{"formula": "Cd1 Hg4 Se5", "sg": "I-4, #82", "xc": "N12", "incompressibility [GPa]": 46}
{"formula": "D03 Mg3Y", "xc": "PET-OMAD-S (machine-learned potential)", "incompressibility [GPa]": 39}
{"formula": "Mg1 Sr1 Zn5", "sg": "I-4m2, #119", "xc": "PET-MAD-S 1.6 (machine-learned potential)", "incompressibility [GPa]": 54}
{"formula": "As2 Ge1 Rb2", "sg": "Ibam, #72", "xc": "PBEsol", "incompressibility [GPa]": 20}
{"formula": "C2 Nb3 V1 Zn2", "sg": "P3m1, #156", "xc": "SevenNet-0 (machine-learned potential)", "incompressibility [GPa]": 151}
{"formula": "PbCu2O3", "sg": "Cmmm", "xc": "HSE06", "incompressibility [GPa]": 106}
{"formula": "Mo3 Nb1 Pt1 Ta3", "sg": "Pmmm, #47", "xc": "MACE-MPA-0 (machine-learned potential)", "incompressibility [GPa]": 258}
{"formula": "rammelsbergite (nickel diarsenide)", "sg": "Pnnm, #58", "xc": "PET-OMAD-S (machine-learned potential)", "incompressibility [GPa]": 120}
{"formula": "Hg1 S2 Se2 Zn3", "sg": "C2, #5", "xc": "PBEsol", "incompressibility [GPa]": 67}
{"formula": "Ag1 Al6 Cu1", "sg": "Fm-3m, #225", "xc": "PBEsol", "incompressibility [GPa]": 95}
{"formula": "Ca1 P1 Pt3", "sg": "P4mm, #99", "xc": "PBEsol", "incompressibility [GPa]": 162}
{"formula": "Mn1 O1 Sn3", "sg": "Pm-3m, #221", "xc": "HSE06", "incompressibility [GPa]": 63}
{"formula": "Ge1 S4 Sr1 Zn1", "sg": "I-4, #82", "xc": "PET-OMat-S+D3(BJ) (machine-learned potential)", "incompressibility [GPa]": 37}
{"formula": "HfTiMoCu", "sg": "P4mm", "xc": "PET-OMat-S (machine-learned potential)", "incompressibility [GPa]": 135}
{"formula": "Cd1 Lu1 Zn1 Zr1", "sg": "I4/mmm, #139", "xc": "HSE12s", "incompressibility [GPa]": 81}
{"formula": "As1 Bi1 Cd2 Sb2 Sn2", "sg": "C2, #5", "xc": "PET-MAD-S 1.6 (machine-learned potential)", "incompressibility [GPa]": 42}